Simulation summary

Pd₅Ni in P4/mmm
functional: r2SCAN meta-GGA
net magnetic moment: 0.4 μB/atom

Bi₁₃Lu₃O₂₄ in R3, (011̄2) slab
functional: r2SCAN meta-GGA
surface energy: 0.6 J/m2

Cd₃SrGeS₆ in Cc
functional: r2SCAN meta-GGA
net magnetic moment: 0.0 μB/atom

Hf₃ScRbN₅ in R3m
functional: r2SCAN meta-GGA
density: 9.24 g/cm³
energy above competing phases: 22 meV/atom
cohesive energy: 6.54 eV/atom
states at Fermi level: 0.11 per eV per atom

MoTaAlO₆ in Cmmm, (100) slab
functional: r2SCAN+rVV10
surface energy: 1.3 J/m2

Ti3NbO6 in R3
functional: r2SCAN meta-GGA
shear modulus: 73 GPa
Young's modulus: 198 GPa

SnInCdNi₉N₃ in P3m1, (011̄1) slab
functional: PET-MAD
adsorption energy of whole H2 by a learned potential, which relaxed the structures: -0.52 eV

Zr₄Li₇N₇ in P3m1
functional: r2SCAN meta-GGA
bulk modulus: 132 GPa

ordered Na₀.₅Li₀.₅Hf₀.₅Zr₁.₅N₃ in P3₁12, (21̄1̄3) slab
functional: DFT (PBEsol)
surface energy: 1.4 J/m2

NaBC in P6̄m2
functional: G0W0 from r2SCAN
calculated least direct gap by G0W0 with spin-orbit coupling: 1.29 eV
calculated excess of the least direct gap over the band gap by G0W0 with spin-orbit coupling: 0.00 eV

Ca₃SiF₁₀ in C2/m
functional: r2SCAN meta-GGA
net magnetic moment: 0.0 μB/atom

InNaSe in Cmcm
functional: r2SCAN meta-GGA
volume: 27 Å³/atom